DFT results

## rhombohedral PtTe (0001)/cuprite cuprous oxide (111) Schottky contact
r2SCAN+rVV10 with HSE06 band edges results
remark: this method failed a lab check: a barrier's change between two metals on one substrate
electron barrier: 1.07 eV
hole barrier: 0.88 eV

## Fe(110) on Ga2O3(0001) (corundum structure)
r2SCAN+rVV10 with HSE06 band edges results
electron barrier: 1.28 eV

## Ti$_5$Ge$_3$/AlGaN$_2$ (000$\bar{1}$)
r2SCAN with HSE06 band edges results
remark: this method failed its lab check
electron barrier: 1.71 eV
hole barrier: 2.47 eV

## P21/m Ta2Se3(10-1) on Pm-3m CsHgF3(100)
r2SCAN+rVV10 with HSE06 band edges results
remark: this method failed a lab check: a barrier's change between two metals on one substrate
electron barrier: 0.15 eV
hole barrier: 2.18 eV